Computed values

K6OSe2 in P-3m1 was studied in hybrid DFT (HSE06), where its calculated E_gap equals 2.82 eV.
Within hybrid DFT (HSE06), CsMnMoCl6 in P312 is found to have a calculated E_gap of 3.65 eV.
Ni5Cu2Sb in I4/mmm was studied in DFT (r2SCAN), where its calculated E_gap equals 0.00 eV.
Ti4AgIn in Cmmm was studied in DFT (r2SCAN), where its calculated E_gap equals 0.00 eV.
Within hybrid DFT (HSE06), C20H13Br2P in P-1 is found to have a calculated E_gap of 3.75 eV.
Ga2UBr6 in P21/c was studied in hybrid DFT (HSE06), where its calculated E_gap equals 2.62 eV.
SrZnF4 in I41/a was studied in GW (G0W0 from r2SCAN), where its calculated E_gap equals 9.80 eV.
Within DFT (r2SCAN), Nb3Fe5B2 in P4/mbm is found to have a calculated E_gap of 0.00 eV.
CaBi2F8 in I4/mmm was studied in hybrid DFT (HSE06), where its calculated E_gap equals 5.13 eV.
Within DFT (r2SCAN), La3Rh8Bi in R3m is found to have a calculated E_gap of 0.00 eV.
Within GW (G0W0 from r2SCAN), stannic sulfide in R-3m is found to have a calculated E_gap of 2.48 eV. When SnS2 (hexagonal, P-3m1) is measured, the band gap is 2.3 eV.
SnF3 in P42/mcm was studied in hybrid DFT (HSE06), where its calculated E_gap equals 4.14 eV.